DFT results

r2SCAN meta-GGA run on a Si vacancy with added H near the interface of SiO2 on Si0.75Ge0.25(001) strained to Si, 3.5 Å into the Si0.75Ge0.25 from interface 1 (remark: one site in one model; a nearby site is lower; a lower state of another sort isn't counted; includes a wider rearrangement of the stack; the defect moves or rebonds away from this site; not checked against measurements) finished: detachment energy of hydrogen as a free atom, with the charge state staying at 0 = 3.50 eV, detachment energy of hydrogen as a free atom, with the charge state staying at -1 = 3.57 eV, energy gain upon attaching an isolated hydrogen atom with the electron chemical potential at the VBM of Si0.75Ge0.25 = 3.50 eV, binding energy with respect to free atomic hydrogen for a mid-gap Fermi level in Si0.75Ge0.25 (positive means favourable) = 3.57 eV
HSE06 hybrid DFT run on As on Ga's site with added H near the interface of Al2O3 on As-terminated In0.5Ga0.5As(001), 2.3 Å into the In0.5Ga0.5As from interface 1, the upper As-terminated (001) face of In0.5Ga0.5As against Al2O3 (remark: one site in one model; not checked against measurements) finished: detachment energy of hydrogen as a free atom, with the charge state staying at +1 = 2.51 eV, detachment energy of hydrogen as a free atom, with the charge state staying at 0 = 1.78 eV, detachment energy of hydrogen as a free atom, with the charge state staying at -1 = 2.54 eV, energy gain upon attaching an isolated hydrogen atom with the electron chemical potential at the VBM of In0.5Ga0.5As = 2.50 eV, binding energy with respect to free atomic hydrogen for a mid-gap Fermi level in In0.5Ga0.5As (positive means favourable) = 2.46 eV, E_bind(H) (isolated-atom reference, exothermic positive, EF = E_CBM of In0.5Ga0.5As) = 2.20 eV
r2SCAN meta-GGA run on substitutional C on an O site with added H near the amorphous SiO2/amorphous InGaZnO4 interface, 1.7 Å into the amorphous InGaZnO4 from interface 1 (remark: one site in one model; includes a wider rearrangement of the stack; not checked against measurements) finished: detachment energy of hydrogen as a free atom, with the charge state staying at +2 = 2.11 eV, detachment energy of hydrogen as a free atom, with the charge state staying at +1 = 2.79 eV